DFT results

According to r2SCAN, intermetallic MgPd$_{4}$Cu$_{3}$(001) (P4/mmm, #123) (MgCu termination above 2 Pd) has a work function of 3.40 eV.

At the r2SCAN level, the (0001) surface plane of Y$_{2}$Co$_{12}$P$_{7}$ (yttrium cobalt phosphide) (P$\bar{6}$, #174) (YCo$_{6}$P$_{4}$ termination above YCo$_{6}$P$_{3}$) shows a work function of 4.48 eV.

At the r2SCAN level, intermetallic SrAgGa(0001) (P$\bar{6}$m2, #187) (Sr termination above AgGa) shows a work function of 2.43 eV.

At the r2SCAN level, the (001) surface of ZrPtZn5 (P4/mmm) (ending in ZrZn over 2 Zn) shows a work function of 3.40 eV.

At the r2SCAN level, cubic double perovskite barium bismuthate(211) (a half-occupied layer of BaBiO termination above 2 O) shows a work function of 3.40 eV.

At the r2SCAN level, niobium monosulfide(0001) (P$\bar{6}$m2, #187) (a half-occupied layer of S termination above Nb) shows a work function of 5.15 eV.

According to r2SCAN, the (001) surface of YFe2B2 (I4/mmm) (ending in half a plane of Y over B) has a work function of 2.49 eV.

At the r2SCAN level, L12 NbRu$_{3}$(110) (a half-occupied layer of Ru termination above NbRu) shows a work function of 4.27 eV.

At the r2SCAN level, B2 GdCu(110) (GdCu termination above GdCu) shows a work function of 3.18 eV.

At the r2SCAN level, the (001) surface plane of BaCo$_{2}$Ge$_{2}$ (barium cobalt germanide) (I4/mmm, #139) (a half-occupied layer of Ba termination above Ge) shows a work function of 1.32 eV.

According to r2SCAN, the (110) surface of NdB4 (P4/mbm) (ending in B over 2 B) has a work function of 4.71 eV.

According to r2SCAN, C15 GdFe$_{2}$(100) (Fd$\bar{3}$m, #227) (Gd termination above 2 Fe) has a work function of 2.69 eV.

According to r2SCAN, the (001) surface plane of Zr$_{4}$GaN$_{2}$ (zirconium gallium nitride) (Cmcm, #63) (Zr termination above N) has a work function of 3.58 eV.

According to r2SCAN, β-calcium(110) (Ca termination above Ca) has a work function of 2.89 eV. Experiment gives Ca (fcc, Fm-3m) a work function of 2.9 eV.

At the r2SCAN level, the (011) surface of YZr3Ir2 (Pmc21) (ending in half a plane of YZrIr over ZrIr) shows a work function of 3.19 eV.

According to r2SCAN, intermetallic BaLaPt$_{2}$Zn$_{2}$(10$\bar{1}$1) (P$\bar{3}$m1, #164) (Zn termination above Pt) has a work function of 3.52 eV.

At the r2SCAN level, the (001) surface of Sc2Mo3Ge4 (Pnma) (ending in half a plane of Mo over 2 Ge, Ge, Mo2Ge, 2 Sc, 2 Sc, Mo2Ge, Ge, 2 Ge, 2 Mo and 2 Ge) shows a work function of 4.28 eV.

According to r2SCAN, the (100) surface of Gd2RuB6 (Pbam) (ending in Gd (out of GdB) over B and GdB) has a work function of 2.98 eV.

According to r2SCAN, the (11$\bar{1}$) surface plane of vanadium dioxide(M1) (O termination above V$_{2}$O$_{2}$) has a work function of 5.76 eV. Measurements on VO2 (P21/c) find a work function of 4.81 eV.

According to r2SCAN, the (110) surface plane of tetragonal V$_{2}$O(PO$_{4}$) (a half-occupied layer of V$_{2}$O$_{4}$ termination above OP, V$_{2}$O$_{4}$ and OP) has a work function of 4.42 eV.

According to r2SCAN, the (210) surface of HfZr3C4 (Pm-3m) (ending in HfZrC2 over Zr2C2) has a work function of 3.60 eV.

According to r2SCAN, La6 N3 S2 Se1(100) (C2/m, #12) (La termination above NSe) has a work function of 2.16 eV.

At the r2SCAN level, the (101) surface of Zn2NiO4 (Imma) (ending in half a plane of Zn over Zn and 4 O) shows a work function of 4.74 eV.

According to r2SCAN, the (011) surface of SrAuZn2Al (Imm2) (ending in half a plane of Sr over Zn) has a work function of 2.95 eV.

According to r2SCAN, the (20$\bar{1}$) surface plane of Ba$_{3}$Fe$_{2}$PtO$_{9}$ (barium iron platinum oxide) (C2/m, #12) (a half-occupied layer of BaO termination above FeO$_{2}$, BaO and PtO$_{2}$) has a work function of 4.34 eV.

At the r2SCAN level, the (10$\bar{1}$0) surface plane of LaSi$_{10}$ (lanthanum silicide) (P6$_{3}$/mmc, #194) (Si termination above La) shows a work function of 3.61 eV.

According to r2SCAN, the (001) surface plane of Sc$_{4}$TiN$_{4}$ (scandium titanium nitride) (I4/m, #87) (Sc$_{4}$TiN$_{4}$ termination above Sc$_{4}$TiN$_{4}$) has a work function of 2.76 eV.

According to r2SCAN, the (10-10) surface of BaAu5 (P6/mmm) (ending in half a plane of BaAu over Au) has a work function of 3.04 eV.

According to r2SCAN, rock-salt titanium nitride(111) (a half-occupied layer of Ti termination above N) has a work function of 3.74 eV. In experiments on TiN (Fm-3m), the work function is 3.74 eV (approximate value).

At the r2SCAN level, intermetallic Sc$_{3}$Mg$_{2}$In(10$\bar{1}$2) (P$\bar{3}$m1, #164) (Sc$_{3}$Mg$_{2}$In termination above Sc$_{3}$Mg$_{2}$In) shows a work function of 3.79 eV.

According to r2SCAN, the (110) surface of MnIr8 (I4/mmm) (ending in 3 Ir over MnIr2) has a work function of 5.46 eV.

According to r2SCAN, shandite-type Pd$_{3}$Tl$_{2}$S$_{2}$(0001) (S termination above Pd$_{3}$Tl) has a work function of 5.47 eV.